Computed values

Sr₃TeS₂ (Immm) by r²SCAN+rVV10 => conduction-band effective mass 0.41 m_e
Cs₂LiMoF₆ (Fm-3m) by r²SCAN+U => volume per atom 16.2 Å^3/atom
elpasolite Cs₂LiYCl₆ (Fm-3m) by r²SCAN+rVV10 => electron density-of-states effective mass 3.7 m_e, electron effective density of states (Nc) at 300 K 1.8e+20 cm⁻³, energy offset of the second conduction band from the first 0.00 eV, mh* 2.1 m_e, hole DOS mass mdh 8.1 m_e, Nv at 300 K 5.7e+20 cm⁻³
K₂BrCl (R-3m) by r²SCAN+rVV10 => principal EFG component Vzz at the K site 0.023 ×10²¹ V/m², EFG asymmetry parameter η at the K site 0.00, magnitude of CQ(K) 0.033 MHz, highest pure quadrupole resonance frequency of potassium 0.016 MHz, principal EFG component Vzz at the Br site 1.30 ×10²¹ V/m², EFG asymmetry parameter η at the Br site 0.00